Task: estimate the transition-state theory on rev-vdW-DF2//r²SCAN+rVV10 result for the etch step (*N)2(*NH)Si(SH) + HF(g) + H2O(g) → (*N)2(*NH)SiF + H2O(g) + H2S(g) (HF replacing SH, with H2O as the proton's relay) on β-Si3N4(0001) with surface group densities of 6.0 nm⁻² for NH2 and 6.0 nm⁻² for NH (simulation cell of 1.50 nm²) (remark: r2SCAN+rVV10 missed its lab check on barriers; a barrierless path may exist; a higher saddle may lie on the way).
Answer: log10 of the forward rate constant (s⁻¹) at 25 °C, starting from the adsorbed reactant -18.8, log10 of the forward rate constant (s⁻¹) at 250 °C, starting from the adsorbed reactant -5.1 and log10 of the forward rate constant (s⁻¹) at 600 °C, starting from the adsorbed reactant 2.3

Task: estimate the transition-state theory on rev-vdW-DF2//r²SCAN+rVV10 result for the reaction O-Co(C5H5)* + H2 → O-CoH* + CpH (co-reactant's ligand exchange; following O-H* + CoCp2 → O-Co(C5H5)* + CpH; the grafted Co is bonded to one O and one OH of the surface) on α-cristobalite SiO2(101) surface with a single-silanol density of 4.9 nm⁻² (A = 1.63 nm² per surface cell) (remark: r2SCAN+rVV10 missed its lab check on barriers; a spin crossing wasn't calculated; the products lie above the transition state; the reference surface isn't in its lowest form).
Answer: base-10 logarithm of the rate constant (s⁻¹) at 100 °C, with the adsorbed state as the initial state 4.2, base-10 logarithm of the rate constant (s⁻¹) at 200 °C, with the adsorbed state as the initial state 6.0, base-10 logarithm of the rate constant (s⁻¹) at 300 °C, with the adsorbed state as the initial state 7.2 and base-10 logarithm of the rate constant (s⁻¹) at 400 °C, with the adsorbed state as the initial state 8.1